Calculated properties

Crystal & Space group & System & Method & Remark & A_iso(¹⁹⁷Au) [MHz] & ¹⁹⁷Au hyperfine anisotropy parameter (A_∥ − a_iso)/2 [MHz] \\
\hline
Si & - & gallium substitutional complexed with a gold substitutional, charge +1, spin 1/2, about Cs symmetry, nucleus: Au with 3 Si at 2.42 to 2.44 Å and 1 Ga at 2.64 Å, part of the defect, 2.42 Å from the atom with the most spin & HSE & transition-metal guests' couplings missed their lab check & -46.5 & 17.1 \\
zinc-blende SiC & - & silicon-site gold, 3C polytype, charge 0, spin 3/2, about Td symmetry, nucleus: Au with 4 C at 2.12 to 2.13 Å, part of the defect and with the most spin & PBEsol on HSE06 geometries & transition-metal guests' couplings missed their lab check; the orbital term is left out, and may be large & -32.2 & 0.00 \\
tetragonal SrTiO3 & I4/mcm & Au on Ti's site, charge -2, spin 1/2, about C1 symmetry, nucleus: Au with 6 O at 2.09 to 2.33 Å, part of the defect and with the most spin & DD-PBE0 on HSE06 geometries & transition-metal guests' couplings missed their lab check; this charge is never the stable one; some of the distortion may be the host's own; the orbital term is left out, and may be large & -161 & -25.1 \\